formula  system  theory  remark  stable defect charge from VBM to CBM of amorphous In2O3 [e]
oxygen vacancy with incorporated hydrogen near the interface between amorphous HfO2 and the amorphous In2O3 beneath it  2.0 Å into the amorphous HfO2 from interface 1  HISS  one site in one model; shallow levels aren't counted; the passivant doesn't stay bonded at the defect  3